First-principles data

Crystal; Space group; Case; Functional; Atomic volume [Å3/atom]
orthorhombic BaCeNCl3; No. 46; biaxially strained by +2.4% in the (001) plane; PET-OMat-S (machine-learned potential); 27.6